Computed values

| Formula | Symmetry | Case | Theory | Result |
|---|---|---|---|---|
| monoclinic ZrSn2S5Se | #8 | - | r2SCAN meta-GGA | calculated smallest direct gap 1.086 eV |
| half-Heusler NiMnSb | - | Cu_Ni, substitution level 1/8 | DFT (PBEsol) | lattice constant a 5.846 Å; mean distance from the doped site to its 8 nearest neighbours 2.573 Å; change in volume per atom 1.329 % |